First-principles data

Crystal & Symmetry & Case & Theory & Surface energy [J/m2] \\
\hline
dicesium trisulfide (001) surface & #36 & - & r²SCAN+rVV10 & 0.25 \\
MnFe4Ga (001) surface & #2 & - & r2SCAN & 1.97 \\
Sr3Zn2Bi4 (31-2) surface & #12 & - & r²SCAN+rVV10 & 0.64 \\
Mg2CdS3 (33-1) surface & #9 & - & r²SCAN+rVV10 & 0.71 \\
HfPt8 (211) surface & #139 & - & r²SCAN+rVV10 & 2.54 \\
Ti2GeH (312) surface & #140 & - & r2SCAN & 1.94 \\
Mg4CuIn (321) surface & #97 & - & r2SCAN & 0.74 \\
CuPS & Pnma & (111) surface & r²SCAN+rVV10 & 0.76 \\
barium nickel trioxide (21-30) surface & #185 & ISPIN = 1 & r2SCAN & 0.87 \\
Zr3Al2N & P4132 & (210) surface & r2SCAN & 1.97 \\
MnAu5 (021) surface & #59 & - & r2SCAN & 1.13 \\
Fe3Co7 & P4/mmm & (110) surface & r2SCAN & 2.61 \\
LiBiSiO4 (011) surface & #62 & - & r2SCAN & 0.52 \\
Cu2InAlO4 (11-20) surface & #164 & - & r2SCAN & 0.78 \\
Ti5Re4Al & P4/mmm & (001) surface & r2SCAN & 1.91 \\
Sc3SeS2 (20-21) surface & #194 & - & PBEsol & 0.94 \\